1. gas-phase dissociative electron attachment e⁻ + TeMe(SH) → TeMe + SH⁻: B2GP-PLYP-D3(BJ)//ωB97X-D3(BJ) (remark: not checked against measurements) thermochemical threshold energy at 0 K -0.02 eV